Calculated properties

Within r²SCAN on HSE06 geometries, the (V(O) + V(Ti)) complex in tetragonal strontium titanium oxide in #140 (charge -1, spin 1/2, on the O site with 4 Sr and 2 Ti at a mean 2.49 Å, about C1 symmetry, nucleus: Sr with 11 O at 2.49 to 2.92 Å, 2.49 Å from the atom with the most spin) (remark: this charge is never the stable one; some of the distortion may be the host's own) is found to have a C_Q(⁸⁷Sr) of -27.1 MHz and a N↑ − N↓ in the atom's Voronoi cell of -0.004 electrons.